DFT results

We ran DFT (r2SCAN) on a neutral Mg-on-Ta antisite (site 2 of 2) in MgZrTa₂O₈ [P2] (24-atom simulation cell) and found that its net magnetic moment of the simulation cell (spin only) is 3 μB and its largest atomic spin magnetic moment is 0.773 μB.

When Sn₄Ge₁₀SiC [P1] is calculated with MACE-MPA-0 (machine-learned potential), the volume is 24.3 Å³ per atom.

When Cd₄SeSTe₂ [Pm] is calculated with Stillinger-Weber (force field), the shear modulus (VRH average) is 25.11 GPa, the VRH Young's modulus is 64.18 GPa, the ω_max(Γ) of the simulation cell is 345.1 cm-1, the enthalpy of mixing ΔH_mix from the R3m end members Cd₂SeTe and Cd₂STe is 0.347 meV/atom, the Poisson's ratio νH in the Hill approximation is 0.278 and the longitudinal wave speed cL in a polycrystal is 3.799 km/s.

We ran r2SCAN+rVV10 on an isolated sheet of ZrSe₂ [P6₃mc] (4 monolayers) and found that its harmonic average of the effective mass of holes over crystal directions is 0.203 m₀.

We ran DFT (r2SCAN) on the (100) surface of LaZrSi [P4/nmm] (8.5 Å film) and found that its ⟨dNN⟩ is 2.866 Å, its vertical distance between the film's topmost and bottommost nuclei is 6.598 Å and its min. internuclear distance is 2.724 Å.

When the (10-10) surface of TiNb2Zn6 [P6/mmm] (6.3 Å film) is calculated with WC, the D(E) averaged from about 0.2 eV below to about 0.2 eV above EF is 1.040 states/eV per atom.

We ran DFT-PBEsol on the Ba₂Zn₂O₂SeTe(112̄0) surface [P3m1] (10.5 Å thick) and found that its EA is 2.21 eV.

When Ba₄Ca₄ZnCd₃ [Cm] is calculated with PET-OMAD-S (machine-learned potential), the shear sound speed (polycrystalline) is 1.479 km/s and the Debye temperature from elastic wave velocities is 144.2 K.